{"formula": "MnGeF4", "sg": "No. 15", "xc": "r2SCAN+U shifted to the HSE06 gap", "direct absorption edge (α = 1 μm⁻¹) [eV]": 4.58, "calculated absorption onset relative to the band gap [eV]": 0.24, "direct absorption edge (α = 10 μm⁻¹) [eV]": 5.93, "absorption coefficient at 589 nm from direct transitions [per μm]": 0.00, "photovoltaic efficiency limit of a 0.5 μm film from direct optical transitions [%]": 0.0}
{"formula": "Na3Er2TmO6", "sg": "C2/m", "xc": "r2SCAN shifted to the HSE06 gap", "remark": "4f levels left out", "direct absorption edge (α = 1 μm⁻¹) [eV]": 5.89, "calculated absorption onset relative to the band gap [eV]": 0.00, "direct absorption edge (α = 10 μm⁻¹) [eV]": 6.55, "absorption coefficient at 589 nm from direct transitions [per μm]": 0.00, "photovoltaic efficiency limit of a 0.5 μm film from direct optical transitions [%]": 0.0}
{"formula": "LiPuI4", "sg": "P2/m", "xc": "r2SCAN+rVV10 shifted to the HSE06 gap", "direct absorption edge (α = 1 μm⁻¹) [eV]": 2.96, "calculated absorption onset relative to the band gap [eV]": 0.24, "direct absorption edge (α = 10 μm⁻¹) [eV]": 4.90, "absorption coefficient at 589 nm from direct transitions [per μm]": 0.00, "photovoltaic efficiency limit of a 0.5 μm film from direct optical transitions [%]": 3.3}
{"formula": "AcH2Br", "sg": "No. 164", "xc": "r2SCAN+rVV10 shifted to the HSE06 gap", "direct absorption edge (α = 1 μm⁻¹) [eV]": 4.31, "calculated absorption onset relative to the band gap [eV]": 0.61, "direct absorption edge (α = 10 μm⁻¹) [eV]": 4.34, "absorption coefficient at 589 nm from direct transitions [per μm]": 0.00, "photovoltaic efficiency limit of a 0.5 μm film from direct optical transitions [%]": 0.0}
{"formula": "AuCs6I2Br3", "sg": "No. 12", "xc": "r2SCAN+rVV10 shifted to the HSE06 gap", "direct absorption edge (α = 1 μm⁻¹) [eV]": 4.08, "calculated absorption onset relative to the band gap [eV]": 0.12, "direct absorption edge (α = 10 μm⁻¹) [eV]": 4.09, "absorption coefficient at 589 nm from direct transitions [per μm]": 0.00, "photovoltaic efficiency limit of a 0.5 μm film from direct optical transitions [%]": 0.0}
{"formula": "Bi2(SO4)3", "sg": "R-3c", "xc": "r2SCAN shifted to the HSE06 gap", "direct absorption edge (α = 1 μm⁻¹) [eV]": 5.41, "calculated absorption onset relative to the band gap [eV]": 0.03, "direct absorption edge (α = 10 μm⁻¹) [eV]": 5.86, "absorption coefficient at 589 nm from direct transitions [per μm]": 0.00, "photovoltaic efficiency limit of a 0.5 μm film from direct optical transitions [%]": 0.0}
{"formula": "C3H12Li2N6O7S", "sg": "C2/c", "xc": "r2SCAN+rVV10 shifted to the HSE06 gap", "direct absorption edge (α = 1 μm⁻¹) [eV]": 7.31, "calculated absorption onset relative to the band gap [eV]": 0.21, "direct absorption edge (α = 10 μm⁻¹) [eV]": 7.50, "absorption coefficient at 589 nm from direct transitions [per μm]": 0.00, "photovoltaic efficiency limit of a 0.5 μm film from direct optical transitions [%]": 0.0}
{"formula": "Sc3BiK4O8", "sg": "No. 166", "xc": "r2SCAN shifted to the HSE06 gap + SOC", "direct absorption edge (α = 1 μm⁻¹) [eV]": 3.74, "calculated absorption onset relative to the band gap [eV]": 0.53, "direct absorption edge (α = 10 μm⁻¹) [eV]": 3.74, "absorption coefficient at 589 nm from direct transitions [per μm]": 0.00, "photovoltaic efficiency limit of a 0.5 μm film from direct optical transitions [%]": 0.4}
{"formula": "C13H13OP", "sg": "Pc", "xc": "r2SCAN+rVV10 shifted to the HSE06 gap", "direct absorption edge (α = 1 μm⁻¹) [eV]": 4.67, "calculated absorption onset relative to the band gap [eV]": 0.04, "direct absorption edge (α = 10 μm⁻¹) [eV]": 4.99, "absorption coefficient at 589 nm from direct transitions [per μm]": 0.00, "photovoltaic efficiency limit of a 0.5 μm film from direct optical transitions [%]": 0.0}
{"formula": "MgCuSrF6", "sg": "No. 163", "xc": "r2SCAN shifted to the HSE06 gap", "direct absorption edge (α = 1 μm⁻¹) [eV]": 4.48, "calculated absorption onset relative to the band gap [eV]": 0.05, "direct absorption edge (α = 10 μm⁻¹) [eV]": 7.54, "absorption coefficient at 589 nm from direct transitions [per μm]": 0.00, "photovoltaic efficiency limit of a 0.5 μm film from direct optical transitions [%]": 0.0}
{"formula": "Bi3O14P3", "sg": "No. 5", "xc": "r2SCAN shifted to the HSE06 gap", "direct absorption edge (α = 1 μm⁻¹) [eV]": 4.81, "calculated absorption onset relative to the band gap [eV]": 0.26, "direct absorption edge (α = 10 μm⁻¹) [eV]": 6.51, "absorption coefficient at 589 nm from direct transitions [per μm]": 0.00, "photovoltaic efficiency limit of a 0.5 μm film from direct optical transitions [%]": 0.0}
{"formula": "olivine-type GaYCaO4", "sg": "No. 62", "xc": "r2SCAN shifted to the HSE06 gap", "direct absorption edge (α = 1 μm⁻¹) [eV]": 5.40, "calculated absorption onset relative to the band gap [eV]": 0.02, "direct absorption edge (α = 10 μm⁻¹) [eV]": 6.31, "absorption coefficient at 589 nm from direct transitions [per μm]": 0.00, "photovoltaic efficiency limit of a 0.5 μm film from direct optical transitions [%]": 0.0}
{"formula": "K2CoP4O12", "sg": "Cc", "xc": "r2SCAN+U shifted to the HSE06 gap", "direct absorption edge (α = 1 μm⁻¹) [eV]": 6.24, "calculated absorption onset relative to the band gap [eV]": 1.24, "direct absorption edge (α = 10 μm⁻¹) [eV]": 7.83, "absorption coefficient at 589 nm from direct transitions [per μm]": 0.00, "photovoltaic efficiency limit of a 0.5 μm film from direct optical transitions [%]": 0.0}
{"formula": "Ni3Fe4P6O24", "sg": "No. 2", "xc": "r2SCAN+U shifted to the HSE06 gap", "direct absorption edge (α = 1 μm⁻¹) [eV]": 3.65, "calculated absorption onset relative to the band gap [eV]": 0.14, "direct absorption edge (α = 10 μm⁻¹) [eV]": 3.94, "absorption coefficient at 589 nm from direct transitions [per μm]": 0.00, "photovoltaic efficiency limit of a 0.5 μm film from direct optical transitions [%]": 0.8}
{"formula": "Cs3AtCl2", "sg": "No. 164", "xc": "r2SCAN+rVV10 shifted to the HSE06 gap", "direct absorption edge (α = 1 μm⁻¹) [eV]": 4.37, "calculated absorption onset relative to the band gap [eV]": 0.07, "direct absorption edge (α = 10 μm⁻¹) [eV]": 5.43, "absorption coefficient at 589 nm from direct transitions [per μm]": 0.00, "photovoltaic efficiency limit of a 0.5 μm film from direct optical transitions [%]": 0.0}
{"formula": "TaSr2KO5", "sg": "No. 71", "xc": "r2SCAN shifted to the HSE06 gap", "direct absorption edge (α = 1 μm⁻¹) [eV]": 5.46, "calculated absorption onset relative to the band gap [eV]": 0.53, "direct absorption edge (α = 10 μm⁻¹) [eV]": 5.67, "absorption coefficient at 589 nm from direct transitions [per μm]": 0.00, "photovoltaic efficiency limit of a 0.5 μm film from direct optical transitions [%]": 0.0}
{"formula": "monoclinic sodium dodecahydrododecaborate", "xc": "r2SCAN shifted to the HSE06 gap", "direct absorption edge (α = 1 μm⁻¹) [eV]": 7.42, "calculated absorption onset relative to the band gap [eV]": 0.66, "direct absorption edge (α = 10 μm⁻¹) [eV]": 7.68, "absorption coefficient at 589 nm from direct transitions [per μm]": 0.00, "photovoltaic efficiency limit of a 0.5 μm film from direct optical transitions [%]": 0.0}
{"formula": "VMgSiO5", "sg": "No. 1", "xc": "r2SCAN+U shifted to the HSE06 gap", "direct absorption edge (α = 1 μm⁻¹) [eV]": 3.23, "calculated absorption onset relative to the band gap [eV]": 0.29, "direct absorption edge (α = 10 μm⁻¹) [eV]": 4.79, "absorption coefficient at 589 nm from direct transitions [per μm]": 0.00, "photovoltaic efficiency limit of a 0.5 μm film from direct optical transitions [%]": 2.6}
{"formula": "MnRb3Br5", "sg": "No. 140", "xc": "r2SCAN+U+rVV10 shifted to the HSE06 gap", "direct absorption edge (α = 1 μm⁻¹) [eV]": 5.00, "calculated absorption onset relative to the band gap [eV]": 0.14, "direct absorption edge (α = 10 μm⁻¹) [eV]": 5.16, "absorption coefficient at 589 nm from direct transitions [per μm]": 0.00, "photovoltaic efficiency limit of a 0.5 μm film from direct optical transitions [%]": 0.0}
{"formula": "calcium metavanadate", "sg": "No. 12", "xc": "r2SCAN shifted to the HSE06 gap", "direct absorption edge (α = 1 μm⁻¹) [eV]": 4.54, "calculated absorption onset relative to the band gap [eV]": 0.03, "direct absorption edge (α = 10 μm⁻¹) [eV]": 4.72, "absorption coefficient at 589 nm from direct transitions [per μm]": 0.00, "photovoltaic efficiency limit of a 0.5 μm film from direct optical transitions [%]": 0.0}
{"formula": "Tl3CuMn2Cl8", "sg": "P-3m1", "xc": "r2SCAN+U+rVV10 shifted to the HSE06 gap", "direct absorption edge (α = 1 μm⁻¹) [eV]": 3.74, "calculated absorption onset relative to the band gap [eV]": 0.16, "direct absorption edge (α = 10 μm⁻¹) [eV]": 4.71, "absorption coefficient at 589 nm from direct transitions [per μm]": 0.00, "photovoltaic efficiency limit of a 0.5 μm film from direct optical transitions [%]": 0.6}
{"formula": "orthorhombic TiTb2O5", "xc": "r2SCAN shifted to the HSE06 gap", "remark": "4f levels left out", "direct absorption edge (α = 1 μm⁻¹) [eV]": 5.32, "calculated absorption onset relative to the band gap [eV]": 0.11, "direct absorption edge (α = 10 μm⁻¹) [eV]": 5.53, "absorption coefficient at 589 nm from direct transitions [per μm]": 0.00, "photovoltaic efficiency limit of a 0.5 μm film from direct optical transitions [%]": 0.0}
{"formula": "ScFrO2", "sg": "No. 33", "xc": "r2SCAN shifted to the HSE06 gap", "direct absorption edge (α = 1 μm⁻¹) [eV]": 5.41, "calculated absorption onset relative to the band gap [eV]": 0.80, "direct absorption edge (α = 10 μm⁻¹) [eV]": 6.12, "absorption coefficient at 589 nm from direct transitions [per μm]": 0.00, "photovoltaic efficiency limit of a 0.5 μm film from direct optical transitions [%]": 0.0}
{"formula": "MgBeO2", "sg": "Pna21", "xc": "r2SCAN shifted to the HSE06 gap", "direct absorption edge (α = 1 μm⁻¹) [eV]": 6.60, "calculated absorption onset relative to the band gap [eV]": 0.05, "direct absorption edge (α = 10 μm⁻¹) [eV]": 7.14, "absorption coefficient at 589 nm from direct transitions [per μm]": 0.00, "photovoltaic efficiency limit of a 0.5 μm film from direct optical transitions [%]": 0.0}